DFT results

crystal; space group; case; functional; remark; result
dinickel boride (Ni2B); I4/mcm; using the Fe2B cell parameters; LDA; doubtful; electronic DOS in a window of about ±0.2 eV centered on the Fermi energy 0.636 states/eV per atom
HfRh3; Pm-3m; -1.2% biaxial strain in the (001) plane; r2SCAN; -; frequency of the lowest Γ-point optical mode (negative values denote imaginary frequencies) 131.7 cm-1
ordered PbS0.5Se0.5; P4/nmm; (001)-plane biaxial strain: +0.75%; WC; -; hole effective mass (harmonic mean over directions) 0.120 m₀
MgZn3S2Se2; P3m1; under uniaxial strain of -2.25% in the [0001] direction; PBE+D3; -; calculated band gap 1.84 eV
Cu3Zn2O5; R-3m; -; PBEsol; -; "calculated density 7.105 g cm⁻³; avg. NN distance rNN 2.106 Å; a 2.985 Å; c-axis lattice parameter 36.46 Å; average nearest-neighbor distance at the 6-coordinate Cu site 2.108 Å"
EuGa2S2Se2; Pm; (001)-plane biaxial strain: -1.5%; PBE; -; calculated band gap 0.00 eV
In4P2NSb; R3m; (0001)-plane biaxial strain: +1%; PBEsol; -; atomic volume 25.1 Å^3/atom
Cd2SSe; P3m1; +1% biaxial strain in the (0001) plane, other dimensions held; Stillinger-Weber (force field); -; "E_strain 2.281 meV/atom; mean in-plane stress (negative in compression) 1.368 GPa"
ordered Ga0.5Al0.5As; P3m1; (0001)-plane biaxial strain: -2.4%; PBEsol; -; "a 3.915 Å; c-axis lattice parameter 6.678 Å; calculated density 4.620 g cm⁻³; avg. NN distance rNN 2.424 Å; distance from gallium to the closest atom in its first coordination shell 2.428 Å; distance from Ga to its farthest first-shell neighbor 2.461 Å"
Re2S2SeTe; P3m1; -; PBE+D3(BJ); -; "calculated density 9.218 g cm⁻³; avg. NN distance rNN 2.487 Å; a 3.268 Å; c-axis lattice parameter 12.53 Å; average nearest-neighbor distance at the 6-coordinate Re site 2.511 Å"
Fe5Co3Ni2; Cmmm; (001)-plane biaxial strain: +2%; EAM (force field); -; atomic volume 11.4 Å^3/atom
Si2GeN4; P21/m; under uniaxial strain of +2% in the [100] direction; PBE; -; hole effective mass (harmonic mean over directions) 1.129 m₀
TiZrCu; I4mm; on the lattice of HfZrCu; PBEsol; -; "avg. NN distance rNN 2.786 Å; average nearest-neighbor distance at the 13-coordinate Ti site 2.996 Å"
Ga2TeSe; P-6m2; at 3 GPa; PET-MAD-S 1.6+D3(BJ) (machine-learned potential); without LO-TO splitting; highest-frequency Γ mode without LO–TO splitting 320 cm-1
BiTaS2Se2; P3m1; under 4.5 GPa pressure; AM05; -; electronic DOS in a window of about ±0.2 eV centered on the Fermi energy 0.664 states/eV per atom
Ag3In; P-3m1; -; PBEsol; without LO-TO splitting; highest-frequency Γ mode without LO–TO splitting 169 cm-1